First-principles data

Compound	Case	Functional	Remark	Final-state (screening) part of the Zn 2p3/2 shift (relative to the substrate's own line) [eV]
hydroxylated wurtzite ZnO(0001), with 5.6 bridging OH per nm²	surface Zn atom (bonded to 3 O, and to O of the adsorbate; 1.3 Å below the adsorbate-free surface's top heavy atom; one of 2 alike) beside the adsorbed product of the step OH* + H2O2 → OOH* + H2O, coverage 0.92 per nm²	r2SCAN ΔSCF on r2SCAN+rVV10 geometries	the slab has an unscreened polarization field; the product may have lower forms	0.13